Computed values

| compound | system | method | remark | segregation energy at the most stable site, relative to the most stable site in bulk Ru (negative = bound) [eV] |
|---|---|---|---|---|
| Al at the Σ7 (0001) twist grain boundary in hcp Ru | 0.75 solute atoms per nm² | GGA-PBEsol | the same calculation in r2SCAN missed its lab check | -0.58 |